Calculated properties

Calculations on the (0 1 0) face of TiNbSiGe (Cm, monoclinic) (film 9.1 angstroms in thickness) with r2SCAN yield an electronic DOS in a window of about ±0.2 eV centered on the Fermi energy of 0.423 states/eV per atom.

With SCAN, we obtain for a two-dimensional crystal of WSSe (R3m, rhombohedral) (1-layer) (remark: doubtful: it includes the strain energy of another functional's geometry) an enthalpy of formation of -0.66 eV atom⁻¹.

Calculations on chalcopyrite CuInSe2 with PBE yield a unit cell dimension a of 5.863 Å, a c lattice constant of 11.80 Å, a mass density of 5.507 g/cc, a nearest-neighbor distance averaged over all atoms of 2.496 Å and a shortest interatomic contact of 2.443 Å. Experimentally, it has a = 5.782 Å (chalcopyrite) and a density of 5.77 g/cm³ (chalcopyrite).

Calculations on the (11-20) face of LiAlS2 (R3m, rhombohedral) (film 5.6 angstroms in thickness) with SevenNet-0 (machine-learned potential) yield a surface energy of 0.39 J m-2.

Calculations on a two-dimensional crystal of ordered Hf0.75Zr0.25S2 (P-3m1, trigonal) (1-layer) with revPBE yield an IP of 6.29 eV.

Calculations on Pd2PbGe (Pmn21, orthorhombic) with LDA yield an electronic DOS in a window of about ±0.4 eV centered on the Fermi energy of 0.317 states/eV per atom.

With PBEsol, we obtain for the (1 1 0) face of CoCuAl2 (P4/mmm, tetragonal) (film 6.1 angstroms in thickness) a surface energy of 1.80 J m-2.

With PBE, we obtain for a (111) film of ScPt3 (about 9 Å thick, with Al for the outermost Sc) an electronic DOS in a window of about ±0.2 eV centered on the Fermi energy of 0.919 states/eV per atom.

Calculations on CoCuAl4 (P4/mmm) with SCAN yield an electronic DOS in a window of about ±0.4 eV centered on the Fermi energy of 0.450 states/eV per atom.

Calculations on the (10-10) face of Mn2P (P-62m, hexagonal) (film 20.8 angstroms in thickness) with PBEsol yield a surface energy of 2.37 J m-2.

Calculations on the point defect W_Zr in HfZrAl (Ima2, orthorhombic) (25% W doping) with PBEsol yield an electronic DOS in a window of about ±0.4 eV centered on the Fermi energy of 0.762 states/eV per atom.

Calculations on Ge2Si (C2/m, monoclinic) with WC yield a computed largest spacing between adjacent energy levels near the Fermi level of 0.378 eV and a computed gap between the highest occupied and lowest unoccupied levels of 0.378 eV.

Calculations on MoWTe4 (P-6m2) with PBE yield a computed largest spacing between adjacent energy levels near the Fermi level of 0.737 eV and a computed gap between the highest occupied and lowest unoccupied levels of 0.737 eV.

Calculations on the (1 1 0) face of cubic SbNa3 (Fm-3m, cubic) (film 8.0 angstroms in thickness) with PET-OMAD-S (machine-learned potential) yield a surface energy of 0.42 J m-2.

Calculations on a two-dimensional crystal of HfZrS2Se2 (Cm, monoclinic) (1-layer) with r²SCAN+D3(BJ) yield a nearest-neighbor distance averaged over all atoms of 2.584 Å, a height difference Δz between the highest and lowest atoms of 3.001 Å, a unit cell dimension a of 3.713 Å and a cell length b of 6.427 Å.

Calculations on a (110) film of MgTaN2 (about 9 Å thick ({100} on the underlying cubic axes), with Ca for the outermost Mg) with PBEsol yield a work function φ of 2.11 eV.

Calculations on the point defect Mo_Se^{0} (next to 3 Mo) in WMoS2Se2 (P3m1, trigonal) (-1.5% biaxial (0001) strain, 24-atom supercell, elemental reference states) with rVV10 yield an E_form of 4.06 eV.

With MACE-MPA-0 (machine-learned potential), we obtain for Mn substituting for Ru in Heusler TiAlRu2 (Fm-3m) (1 in 16) an energy of substitution of 0.70 eV.

Calculations on the (11-20) face of ordered In0.4Ga0.6P (R3m, rhombohedral) (film 7.9 angstroms in thickness) with PBEsol yield a nearest-neighbor distance averaged over all atoms of 2.387 Å, a vertical distance between the film's topmost and bottommost nuclei of 6.880 Å and a shortest interatomic contact of 2.317 Å.

Calculations on the (1 0 1) face of CoSn2 (I4/mcm, tetragonal) (film 10.2 angstroms in thickness) with PBE yield a work function φ of 4.29 eV.

Calculations on the (0 0 1) face of SrAg2Hg (Cmcm, orthorhombic) (film 3.8 angstroms in thickness) with PBE yield a work function φ of 4.06 eV.

Calculations on the (0 1 0) face of In3AlP2As2 (Cm, monoclinic) (film 8.3 angstroms in thickness) with PET-OMAD-S (machine-learned potential) yield a surface energy of 0.64 J m-2.

With PBE, we obtain for GaAlB2N4 (P3m1, trigonal) a computed largest spacing between adjacent energy levels near the Fermi level of 3.584 eV and a computed gap between the highest occupied and lowest unoccupied levels of 3.584 eV.

Calculations on a two-dimensional crystal of Bi2Se2Te with HSE06 yield a computed band gap of 1.60 eV.